First-principles data

The (301) surface of K2HgSnTe4 [I-42m] was studied in r²SCAN, where its surface energy equals 0.27 J/m².